Computed values

compound, space group, theory, volume per atom [Å³ per atom]
RbBaP, "P6₃/mmc, No. 194", MACE-MPA-0 (machine-learned potential), 33.0